Computed values

interstitial H in amorphous In-Ga oxide (In:Ga = 1:1), mean over samples
functional: DD-PBE0 + transition-state theory with r²SCAN prefactors
remark: a learned potential made the glass; the activation energy is too high, to judge by measurements
log10 of the defect's diffusivity in cm²/s (charge +1, at 100 °C): -20.5
log10 of the defect's diffusivity in cm²/s (charge +1, at 200 °C): -16.3
log10 of the defect's diffusivity in cm²/s (charge +1, at 300 °C): -13.6
log10 of the defect's diffusivity in cm²/s (charge +1, at 400 °C): -11.8

O vacancy in amorphous In–Ga–Zn–O with a cation ratio In:Ga:Zn of 1:3:6, number of atoms: 154, sample index: 5
functional: r²SCAN + transition-state theory
remark: a learned potential made the glass; not checked against measurements
log10 of the defect's diffusivity in cm²/s (charge +2, at 100 °C): -22.7
log10 of the defect's diffusivity in cm²/s (charge +2, at 200 °C): -18.1
log10 of the defect's diffusivity in cm²/s (charge +2, at 300 °C): -15.1
log10 of the defect's diffusivity in cm²/s (charge +2, at 400 °C): -13.1

interstitial hydrogen in amorphous gallium zinc oxide (Ga:Zn = 1:1), number of atoms: 162, sample index: 2
functional: HSE06 + transition-state theory with r²SCAN prefactors
remark: a learned potential made the glass; the activation energy is too high, to judge by measurements
log10 of the defect's diffusivity in cm²/s (at 100 °C, Fermi level at the conduction band minimum, with trapping at charge -1): -16.6
log10 of the defect's diffusivity in cm²/s (at 200 °C, Fermi level at the conduction band minimum, with trapping at charge -1): -13.4
log10 of the defect's diffusivity in cm²/s (at 300 °C, Fermi level at the conduction band minimum, with trapping at charge -1): -11.4
log10 of the defect's diffusivity in cm²/s (at 400 °C, Fermi level at the conduction band minimum, with trapping at charge -1): -9.9

H_i in a-In-Ga-Zn-O (In:Ga:Zn = 1:1:4), number of atoms: 156, sample index: 4
functional: HSE06 + transition-state theory with r²SCAN prefactors
remark: a learned potential made the glass; the activation energy is too high, to judge by measurements
log10 of the defect's diffusivity in cm²/s (charge +1, at 100 °C): -15.2
log10 of the defect's diffusivity in cm²/s (charge +1, at 200 °C): -12.3
log10 of the defect's diffusivity in cm²/s (charge +1, at 300 °C): -10.4
log10 of the defect's diffusivity in cm²/s (charge +1, at 400 °C): -9.1

an O vacancy in amorphous Ga-Zn oxide (Ga:Zn = 1:5), 150-atom sample no. 7
functional: HSE06 + transition-state theory with r²SCAN prefactors
remark: a learned potential made the glass; not checked against measurements; corrected for the glass's own relaxation
log10 of the defect's diffusivity in cm²/s (at 100 °C, Fermi level at the conduction band minimum, with trapping at charge 0): -21.2
log10 of the defect's diffusivity in cm²/s (at 200 °C, Fermi level at the conduction band minimum, with trapping at charge 0): -17.1
log10 of the defect's diffusivity in cm²/s (at 300 °C, Fermi level at the conduction band minimum, with trapping at charge 0): -14.3
log10 of the defect's diffusivity in cm²/s (at 400 °C, Fermi level at the conduction band minimum, with trapping at charge 0): -12.4

O-vacancy defect in an a-Ga-Zn-O film composition of Ga:Zn = 2:1 (atomic), number of atoms: 168, sample index: 7
functional: r²SCAN + transition-state theory
remark: a learned potential made the glass; not checked against measurements; corrected for the glass's own relaxation
log10 of the defect's diffusivity in cm²/s (charge +2, at 100 °C): -23.0
log10 of the defect's diffusivity in cm²/s (charge +2, at 200 °C): -18.4
log10 of the defect's diffusivity in cm²/s (charge +2, at 300 °C): -15.5
log10 of the defect's diffusivity in cm²/s (charge +2, at 400 °C): -13.4

O vacancy in low-density a-InGaZnO4 (density 4.75 g/cm³), number of atoms: 168, sample index: 5
functional: HSE06 + transition-state theory with r²SCAN prefactors
remark: a learned potential made the glass; not checked against measurements; corrected for the glass's own relaxation
log10 of the defect's diffusivity in cm²/s (charge +2, at 100 °C): -20.8
log10 of the defect's diffusivity in cm²/s (charge +2, at 200 °C): -16.7
log10 of the defect's diffusivity in cm²/s (charge +2, at 300 °C): -14.0
log10 of the defect's diffusivity in cm²/s (charge +2, at 400 °C): -12.1

interstitial hydrogen in amorphous indium zinc oxide (In:Zn = 1:2), number of atoms: 156, sample index: 2
functional: HISS + transition-state theory with r²SCAN prefactors
remark: a learned potential made the glass; the activation energy is too high, to judge by measurements; corrected for the glass's own relaxation
log10 of the defect's diffusivity in cm²/s (charge +1, at 100 °C): -20.0
log10 of the defect's diffusivity in cm²/s (charge +1, at 200 °C): -15.9
log10 of the defect's diffusivity in cm²/s (charge +1, at 300 °C): -13.3
log10 of the defect's diffusivity in cm²/s (charge +1, at 400 °C): -11.5

O vacancy in amorphous In–Ga–Zn–O with a cation ratio In:Ga:Zn of 5:1:6, number of atoms: 162, sample index: 2
functional: DD-PBE0 + transition-state theory with r²SCAN prefactors
remark: a learned potential made the glass; not checked against measurements; corrected for the glass's own relaxation
log10 of the defect's diffusivity in cm²/s (charge +2, at 100 °C): -20.9
log10 of the defect's diffusivity in cm²/s (charge +2, at 200 °C): -16.5
log10 of the defect's diffusivity in cm²/s (charge +2, at 300 °C): -13.6
log10 of the defect's diffusivity in cm²/s (charge +2, at 400 °C): -11.6

H_i in a-In-Ga-Zn-O (In:Ga:Zn = 3:2:1), number of atoms: 174, sample index: 4
functional: HISS + transition-state theory with r²SCAN prefactors
remark: a learned potential made the glass; the activation energy is too high, to judge by measurements
log10 of the defect's diffusivity in cm²/s (charge +1, at 100 °C): -20.6
log10 of the defect's diffusivity in cm²/s (charge +1, at 200 °C): -16.4
log10 of the defect's diffusivity in cm²/s (charge +1, at 300 °C): -13.6
log10 of the defect's diffusivity in cm²/s (charge +1, at 400 °C): -11.7

an O vacancy in amorphous In-Ga-Zn oxide (In:Ga:Zn = 1:4:1), 174-atom sample no. 5
functional: HSE06 (relaxed in HSE06) + transition-state theory with r²SCAN prefactors
remark: a learned potential made the glass; not checked against measurements
log10 of the defect's diffusivity in cm²/s (charge +2, at 100 °C): -20.6
log10 of the defect's diffusivity in cm²/s (charge +2, at 200 °C): -16.4
log10 of the defect's diffusivity in cm²/s (charge +2, at 300 °C): -13.7
log10 of the defect's diffusivity in cm²/s (charge +2, at 400 °C): -11.9

interstitial H in amorphous In2O3, mean over samples
functional: HSE06 + transition-state theory with r²SCAN prefactors
remark: a learned potential made the glass; the activation energy is too high, to judge by measurements
log10 of the defect's diffusivity in cm²/s (at 100 °C, Fermi level at the conduction band minimum, with trapping at charge -1): -18.2
log10 of the defect's diffusivity in cm²/s (at 200 °C, Fermi level at the conduction band minimum, with trapping at charge -1): -14.7
log10 of the defect's diffusivity in cm²/s (at 300 °C, Fermi level at the conduction band minimum, with trapping at charge -1): -12.4
log10 of the defect's diffusivity in cm²/s (at 400 °C, Fermi level at the conduction band minimum, with trapping at charge -1): -10.8